Simulation summary

| Formula | System | Method | Remark | Result |
|---|---|---|---|---|
| the aqueous cleavage of the In-O bond of In(OH)2(H2O)-OSn(OH)3 (a cluster model of an oxide of In, Ga, Zn or Sn, such as IGZO or ITO) by oxalic acid | 3 further explicit waters, etchant at 1 mol/L, a path on which the metal first binds the new group | ωB97M-V/C-PCM//B3LYP-D4 | this method missed its lab check; no saddle was found, so a constrained structure stands in for it; includes the metal's uptake of water; the metal may hold too few waters; forms with a further bridge, which can be much lower, were left out | Gibbs energy of the second transition state relative to the separated reactants (In-O forms, 25 °C) -73.0 kJ/mol |
| the product complex of the gas-phase ligand exchange Ta((CH3)3CN)(N(CH3)2)3 + SiH2Cl2 → Ta((CH3)3CN)(N(CH3)2)2Cl + SiH2ClN(CH3)2 | singlet | ωB97X-D3(BJ) | - | Si-N distance (bond that the reaction forms) 1.83 Å; Si-N Mayer bond order (bond that the reaction forms) 0.82 |